First-principles data

Q: What does HSE06 on r2SCAN+rVV10 geometries give for layered hexagonal Al0.67Sc0.33N doped with 16.7 cat% La, held flat (lattice-matched in plane to wurtzite (0001), biaxially strained by 0%, one SQS supercell (Al24Sc16La8N48)) (remark: this method missed its lab check)?
A: The calculated bandgap energy (counting any defect levels) is 2.2 eV.

Task: estimate the RPBE//rev-vdW-DF2 result for the reaction COH* → OH* + C* on Al-terminated θ-CuAl2(001).
Answer: ETS − EIS, with the adsorbed reactant as initial state 0.52 eV

Task: estimate the r2SCAN+rVV10 result for a free-standing (110) film of 5 cation layers cut from polar orthorhombic (Pmn21) HfO2 (indexed on a 3.4 × 5.1 × 3.8 Å cell, with 2 × (O replaced by NH) on each face per 47 Å² cell) (remark: not checked against measurements).
Answer: ⟨q_Bader⟩ of cations in cation layer 1 (surface layer = 1, average of both faces) 2.58 e, ⟨q_Bader⟩ of cations in cation layer 2 (surface layer = 1, average of both faces) 2.65 e and ⟨q_Bader⟩ of cations in cation layer 3 (surface layer = 1, average of both faces) 2.66 e

Task: estimate the ωB97M-V//ωB97X-D3(BJ) result for gaseous SnMe3I (name: iodotrimethyltin).
Answer: cation relaxation energy (E_relaxed − E_neutral geometry) -0.33 eV

Task: estimate the ωB97X-D3(BJ) result for gaseous Mo(PhEt)(CO)3⁻ (doublet, anion of: tricarbonyl(ethylbenzene)molybdenum).
Answer: E_ZPE 4.917 eV

Task: estimate the r2SCAN+rVV10 result for a single Ni adatom on free-standing pristine monolayer 1H-WSe2 under 4% biaxial tensile strain (adsorption minimum, periodically repeated 81-atom sheet).
Answer: highest occupied level relative to vacuum on the atom side -5.40 eV and LUMO energy referenced to vacuum at the atom-bearing face -4.28 eV

Q: What does PBE0-D3(BJ)//ωB97X-D3(BJ) give for the gas-phase dissociation B(allyl)Me2 → BMe2 + allyl (remark: not checked against measurements)?
A: The bond cleavage energy at 0 K is 3.55 eV.

Task: estimate the HSE06-D3(BJ)//r2SCAN+rVV10 result for the reaction O-H* + Mo(MeCp)(CO)2(NO) → O-Mo(CO)2(NO)* + MeCpH (Mo(MeCp)(CO)2(NO) = dicarbonyl(methylcyclopentadienyl)(nitrosyl)molybdenum) at a full inhibitor layer of aniline (bound by aniline + OH* → C6H6N* + H2O; 4.5 per nm²) on amorphous Al2O3 with 7.2 OH per nm² (1.11 nm² cell) (remark: not checked against measurements; from a constrained structure, not a true saddle; one patch of a glass that a learned potential made; the slab has a lower form).
Answer: ETS relative to the separated reactants 7.16 eV, barrier height measured from the adsorbed state 7.80 eV and ΔETS = ETS(with inhibitor) − ETS(without inhibitor), best site on each surface 6.95 eV

Task: estimate the CCSD(T)//ωB97X-D3(BJ) result for the gas-phase dissociative electron attachment e⁻ + AlHMe → AlH⁻ + CH3 (remark: not checked against measurements).
Answer: thermochemical onset at 0 K 1.70 eV

Q: What does rev-vdW-DF2 give for H2* → 2 H* on EtCp-precovered Ir(111) (1.2 EtCp/nm²) (slab area 1.61 × 10⁻¹⁴ cm² per cell) (remark: the saddle is mainly another motion than the bond's breaking)?
A: The d(H–H) at the saddle point for the bond being cleaved is 0.77 Å, the modulus of the imaginary harmonic frequency of the transition structure on a rigid slab is 381 cm-1, the transition-state net Bader charge of the adsorbate is 0.01 e and the ΔZPE‡ (forward) is -0.01 eV.

Q: What does scalar-relativistic r2SCAN give for an isolated neutral N–Pb atom pair (in the lowest electronic state located)?
A: The energy gap between the two lowest electronic configurations found at 0.2 Å is 0.46 eV, the energy gap between the two lowest electronic configurations found at 0.25 Å is 0.37 eV, the energy gap between the two lowest electronic configurations found at 0.3 Å is 0.52 eV, the energy gap between the two lowest electronic configurations found at 0.35 Å is 0.80 eV, the energy gap between the two lowest electronic configurations found at 0.7 Å is 0.85 eV and the energy gap between the two lowest electronic configurations found at 0.8 Å is 0.08 eV.

Task: estimate the HSE06//r2SCAN+rVV10 result for the removal of one surface atom as SiF4(g) on Si0.5Ge0.5(100)-(2×1), with one H on each dimer atom, after adsorbing 3.3 HF per nm² (periodic surface cell, 1.23 nm² in area) (remark: not checked against measurements; a rebuilt layer, which a real surface needn't reach; an upper bound; one random arrangement of the alloy).
Answer: ΔE_removal at the most favorable site found, with any ligands drawn from the surface 1.34 eV

Task: estimate the LDA result for wurtzite GaN alloyed with Ca and Hf at 16.7% and 16.7% of the cation sites, respectively ((0001) film, 0% biaxial strain, one Ga32Ca8Hf8N48 SQS) (remark: not checked against measurements).
Answer: longitudinal acoustic velocity along c (open circuit) 6.10 km s⁻¹

Task: estimate the r2SCAN result for Al substituting for Si at the (211) twin boundary in C11b WSi2 (substitutional at the most open Si site, one solute per 0.85 nm²) (remark: not checked against measurements).
Answer: segregation energy relative to a substitutional site in bulk WSi2 (negative = favorable segregation) -0.64 eV

Task: estimate the ωB97X-D3(BJ) result for gaseous Mg(OH)(OtBu)⁻ (doublet, anion of: (tert-butoxo)(hydroxo)magnesium).
Answer: stockholder (Hirshfeld) charge on Mg 0.04 e, Hirshfeld (stockholder) charge of coordinated OH -0.47 e, Hirshfeld partial charge of the tert-butoxo ligand -0.57 e, Hirshfeld spin density on Mg 0.90, Hirshfeld spin population on the hydroxo ligand 0.06 and sum of Hirshfeld atomic spin populations over the tert-butoxido ligand 0.04

Q: What does PBEsol ΔSCF on HSE06 geometries give for an As atom (bonded to 2 Al at 2.45 Å and 2 Ga at 2.46 Å; 0.7 Å into the GaAs from the interface) in a stack of fully strained AlAs on (001) GaAs (remark: atoms' shifts narrowly missed their lab check; one small model of the interface)?
A: The As 3d chemical shift from the average binding energy in the bulk-like region of the GaAs is -0.09 eV, the initial-state As 3d binding-energy shift with respect to the average line position in the GaAs interior is -0.20 eV and the As 3d binding-energy shift due to final-state effects (reference: average line inside the GaAs) is 0.11 eV.